First-principles data

According to DFT-PBEsol, tetragonal NaCrN₂ in I4̄2d has a net magnetic moment μ of 0.2 Bohr magnetons per atom.
At the SCAN level, rhombohedral Mn₂Ag₄GaPb in R3̄m shows a net magnetic moment μ of 1.1 Bohr magnetons per atom.